We ran r2SCAN ΔSCF on r2SCAN+rVV10 geometries on a surface Ru atom (bonded to 2 H and 9 Ru, and to O of the adsorbate; 0.1 Å above the adsorbate-free surface's top heavy atom; one of 3 alike) beside reacted O3 (split into H2O2 (with H2 from the slab, on Ru) and O (on Ru)) on Ru(0001) surface with a monolayer of hydrogen adsorbed at fcc hollow sites (coverage 0.99 × 10¹⁴ cm⁻²) (remark: other products may be lower) and found that its binding energy Eb of the ruthenium 3d5/2 level with respect to the Fermi energy after calibration to one experimental line is 280.03 eV, its Ru 3d5/2 core-level shift with respect to the substrate line is 0.03 eV, its initial-state part of BE(Ru 3d5/2) − BE(substrate Ru 3d5/2) is 0.08 eV and its Ru 3d5/2 XPS shift due to final-state effects, measured from the substrate's own peak is -0.05 eV.